OH-terminated m-ZrO2(001) (7.5 bridging OH nm⁻²), C atom (in C5H7O2; bonded to O and 2 C; one of 2 alike) of reacted acetylacetone (enol) (split into C5H7O2 (on Zr) and H (on O)), coverage 0.93 per nm² / PBEsol ΔSCF on r2SCAN+rVV10 geometries (remark: its lab check passed, but had no case like this; other products may be lower) / E_B(C 1s) (adsorbate-free surface E_vac = 0, calibrated to one experimental line): 291.69 eV
atomic Al adsorbed on Al/Ni-terminated NiAl(110) precovered with 5.3 Al(CH3) per nm², 0.94 nm² cell / r2SCAN+rVV10//rev-vdW-DF2 (remark: the same calculation in rev-vdW-DF2 missed its lab check on clean surfaces) / formation energy with respect to Al(s): 0.16 eV / weakening of adsorption relative to the clean surface (positive if weaker): -0.12 eV